First-principles data

Calculations on Cd2Pb2PAs3 in C2 with SevenNet-0 (machine-learned potential) yield a bulk modulus of 44 GPa.
Calculations on the Zr-Sn compound Zr4Sn in Imma, No. 74 with DFT (PBEsol) yield a bulk modulus of 107 GPa.
Calculations on Mn3Ge2 (manganese germanide) in R-3m, No. 166 with DFT (PBEsol) yield a bulk modulus of 179 GPa.
Calculations on Al2AsSb in R-3m with DFT (PBEsol) yield a bulk modulus of 77 GPa.
Calculations on As2BiGa5InSb3 in Pm, No. 6 with PET-MAD-S 1.6 (machine-learned potential) yield a bulk modulus of 49 GPa.
Calculations on Pb4SnTe5 (lead tin telluride) in Immm, No. 71 with SevenNet-l3i5 (machine-learned potential) yield a bulk modulus of 39 GPa.
Calculations on Ir2Ni10CuAu3 in Pmmm with SevenNet-l3i5 (machine-learned potential) yield a bulk modulus of 198 GPa.
With GAM, we obtain for RbAu2AsS4 in I222 a bulk modulus of 16 GPa.
With PET-OMAD-S (machine-learned potential), we obtain for the Mg-Pt-Al compound Mg2PtAl in P63/mmc, No. 194 a bulk modulus of 91 GPa.
With r2SCAN meta-GGA, we obtain for ClHYb in P4/nmm, No. 129 a bulk modulus of 49 GPa.
With rigid-ion Morse (force field), we obtain for LiNbO3-type zinc metagermanate a bulk modulus of 236 GPa.
With EAM (force field), we obtain for the Fe-Ni-Al compound Fe2Ni3Al3 in Amm2, No. 38 a bulk modulus of 99 GPa.